DFT results

interstitial Mo atom in hydrogenated amorphous carbon (a-C:H) containing 36 at.% H, q = +1 e, Fermi level in mid-gap, arithmetic mean over the global-minimum sites of the cells
functional: HSE06 on r2SCAN geometries
remark: not checked against measurements; the glass is a bond-switching model
solution energy with a gas-phase Mo atom as reference: -2.04 eV

trigonal tungsten hemicarbide (W<sub>2</sub>C) (No. 162), Ni incorporated on the W sublattice (Ni<sub>W</sub>)
functional: RPBE on r2SCAN geometries
remark: not checked against measurements
dissolution energy of Ni with elemental bulk Ni and W as reference states: 0.57 eV

Cu atom inserted into amorphous Hf<sub>41</sub>Si<sub>11</sub>N<sub>48</sub>, relaxation started from the biggest holes in the network, averaged over sites
functional: RPBE on r2SCAN geometries
remark: not checked against measurements; a learned potential made the glass
solution energy referenced to bulk Cu: 0.69 eV

an extra Ga atom in hydrogenated amorphous silicon carbonitride (SiCN:H) with 39% H, charge +3, Fermi level at mid-gap, mean over cells' lowest sites
functional: DD-PBE0 on r2SCAN geometries
remark: not checked against measurements; the glass is a bond-switching model; the glass settled further in some cells
solution energy with a gas-phase Ga atom as reference: 3.13 eV

tetragonal dititanium nitride (Ti<sub>2</sub>N) (No. 136), Mn incorporated on the Ti sublattice (Mn<sub>Ti</sub>), Δμ<sub>i</sub> ≤ 0 and vacancy E<sub>f</sub> ≥ 0 as the only bounds on the rich limits, no limits from other compounds
functional: RPBE on r2SCAN geometries
remark: not checked against measurements
Mn impurity formation energy in the Ti-rich limit, referenced to bulk Mn: 1.63 eV
Mn impurity formation energy in the N-rich limit, referenced to bulk Mn: -0.14 eV

cubic titanium(IV) carbide (TiC) (No. 225), Ni incorporated on the C sublattice (Ni<sub>C</sub>)
functional: RPBE on r2SCAN geometries
remark: not checked against measurements
E<sub>sol</sub>(Ni), μ_Ni = E<sub>bulk</sub>(Ni), μ<sub>C</sub> = E(diamond): 3.33 eV

hexagonal niobium diboride (NbB<sub>2</sub>) (No. 191), Cu interstitial (Cu<sub>i</sub>)
functional: PBEsol on r2SCAN geometries
remark: not checked against measurements; it pushes an atom of B off its site
solution energy of Cu relative to bulk Cu: 6.21 eV

hexagonal tantalum(III) nitride (TaN) (No. 187), Ni incorporated on the N sublattice (Ni<sub>N</sub>), Δμ<sub>i</sub> ≤ 0 and vacancy E<sub>f</sub> ≥ 0 as the only bounds on the rich limits, no limits from other compounds
functional: optB86b-vdW on r2SCAN geometries
remark: not checked against measurements; may not be converged with the cell's size
Ni impurity formation energy in the Ta-rich limit, referenced to bulk Ni: 5.07 eV
Ni impurity formation energy in the N-rich limit, referenced to bulk Ni: 7.73 eV

hexagonal pentatitanium trisilicide (Ti<sub>5</sub>Si<sub>3</sub>) (No. 193), Na incorporated on the Ti sublattice (Na<sub>Ti</sub>), most favorable crystallographically distinct site
functional: optB86b-vdW on r2SCAN geometries
remark: not checked against measurements
dissolution energy of Na with elemental bulk Na and Ti as reference states: 2.81 eV

low-k organosilicate glass (SiCOH) with a 2:3 CH3:Si ratio (Si<sub>27</sub>C<sub>18</sub>O<sub>45</sub>H<sub>54</sub> supercell), one Xe atom, lowest-energy site in one cell, centered 2.69 Å from the nearest atom of the pristine glass, shortest contact Xe–H 2.98 Å
functional: rev-vdW-DF2 on r2SCAN+rVV10 geometries
remark: not checked against measurements; the glass is a bond-switching model
binding energy of the dissolved species in the host (free gas as zero, negative if bound): -0.17 eV

HfO<sub>2</sub> in non-crystalline form, one H2 molecule, lowest-energy site in one cell, centered 1.44 Å from the nearest atom of the pristine glass, shortest contact H–O 1.88 Å
functional: PBE0-D3(BJ) on r2SCAN+rVV10 geometries
remark: not checked against measurements; a learned potential made the glass; bonds of the glass change; for the intact gas, which may also react with the glass
binding energy of the dissolved species in the host (free gas as zero, negative if bound): 0.36 eV

hydrogenated amorphous silicon carbonitride (SiCN:H) with 39% H (modelled as Si36N22C28H54), one N2 molecule, at one cell's lowest site, centred 2.2 Å from the nearest atom of the undisturbed glass, closest contact N to H 2.47 Å
functional: PBE0-D3(BJ) on r2SCAN+rVV10 geometries
remark: not checked against measurements; the glass is a bond-switching model
binding energy of the dissolved species in the host (free gas as zero, negative if bound): -0.11 eV